When the Ta3W(0001) surface (space group R-3m) (3.8 Å thin film) is calculated with r2SCAN meta-GGA, the mean distance to the nearest neighbour is 2.535 Å, the distance between the film's outermost nuclei is 2.394 Å and the shortest distance between two atoms is 2.256 Å.